First-principles data

We ran rev-vdW-DF2 on the reaction Cu(iPr-amd)* → Cu(CH3CH(CH3)NC(CH3)NC(CH3)CH3)* + H* on Cu(111) (iPr-amd: N,N'-diisopropylacetamidinate) (remark: this method missed its lab check) and found that its activation energy from the adsorbed reactant is 0.79 eV and its apparent activation energy relative to the gas-phase reactant is -2.15 eV. We ran r²SCAN on HSE06 geometries on C on La's site in hexagonal La2O3 [P-3m1] (charge +3, spin 1, about C1 symmetry, nucleus: C with 3 O at 1.28 to 1.31 Å and 2 La at 3.10 to 3.21 Å, part of the defect, 3.82 Å from the atom with the most spin) (remark: a lower, rearranged state exists; not fully relaxed) and found that its net unpaired spin inside the atomic Voronoi polyhedron is -0.003 electrons. We ran r²SCAN + Boltzmann transport with electron-phonon scattering on Li2MgIn [Fm-3m] (remark: this method missed its lab check on Hall coefficients for a constant mean free path) and found that its ordinary R_H at 295 K (low-field limit, negative if electron-like) is 1.56 ×10⁻¹⁰ m³/C and its phonon-limited μ_H(295 K) is 18 cm²/Vs. We ran LAK on a stack of amorphous HfO2 between TiN(001) electrodes with 5.2 more O per nm² (interface 2) (remark: one small model of the interface; the same calculation in HSE06 failed its lab check on electron barriers) and found that its p-type Schottky barrier height (Fermi level to oxide VBM) is 1.92 eV. We ran LAK on r²SCAN geometries on an O atom (bonded to 3 In; 3.42 Å from the defect) at interstitial H (charge -1; as a hydroxyl; nearest metals In at 2.5 Å, In at 2.5 Å, In at 2.6 Å, Zn at 2.9 Å and Ga at 3.1 Å) in am-InGaZnO4 (remark: such values missed their lab check; a learned potential made the glass; metals trap two of the electrons, and in HSE06 such forms are almost never as stable as charge +1; includes a lasting rearrangement of the glass) and found that its ¹⁷O quadrupole coupling C_Q (eQV_zz/h) is 4.76 MHz. When perovskite CaTiO3 with 2 Ta for Ti and 1 Ca vacancy in 8 formula units (lowest arrangement found, stress-free, space group P1, pseudocubic axes a ≤ b ≤ c, single domain at 0 K and fixed strain) is calculated with r²SCAN+rVV10 with PBEsol's Born charges and ε∞ (remark: this method missed its lab check; the cell is polar, so this may be a frozen ferroelectric's response; r2SCAN+rVV10 overestimates undoped CaTiO3's permittivity), the ε_r along b between E = −1 and +1 MV/cm is 102, the electric-field-induced polarisation at 1 MV/cm along the stiffer of +b and −b is 8.62 μC cm⁻², the charged energy density for a b-axis field of 1 MV/cm with the dielectrically stiffer polarity is 4.01 J/cm³, the field-induced polarization at 1 MV/cm along b in the softer sense is 9.32 μC cm⁻² and the b-axis energy storage density (ESD) at 1 MV/cm in the softer sense is 4.40 J/cm³. When the gas-phase dissociative electron attachment e⁻ + n-C3F7OCH3 → CH3OCF2CFCF3⁻ + F (parent molecule: heptafluoropropyl methyl ether) is calculated with r²SCAN-D4//ωB97X-D3(BJ) (remark: not checked against measurements), the thermochemical onset at 0 K is 2.78 eV. We ran rev-vdW-DF2 on MoF on β-Mo2N(001) with both Mo and N atoms in the terminating layer and found that its shortest Mo(adsorbate)–Mo(surface) bond length is 2.57 angstrom and its intra-adsorbate Mo–F bond length is 1.89 angstrom.